According to HISS, the (100) surface of La4GaSb [C2/c] (12.3 Å film) has a vacuum work function of 2.57 eV.
At the PBEsol level, Ge_Al (13-fold site) in Al5 Fe2 Ti1 [#139] (1/20 substitution) (remark: doubtful: it relaxed to a cell whose proportions differ from the given one's by over 8%) shows a mean density of states in a window of roughly ±0.4 eV centred on E_F of 0.828 states/eV per atom, a spin polarization near the Fermi level of -25.36 %, a net μ_spin per cell of 4.6 μ_B and a largest single-site spin moment (m_max) of 0.933 μ_B.
According to r2SCAN, C2 N3 Ta4 W1 [#8] has a mean density of states in a window of roughly ±0.4 eV centred on E_F of 0.319 states/eV per atom.
According to vdW-DF-C09, Al_i[0] in Al1 As1 In2 Sb2 [#119] (30-atom simulation cell, with respect to the elemental phases) (remark: doubtful: it includes the strain energy of another functional's geometry) has an E_f of 1.97 eV.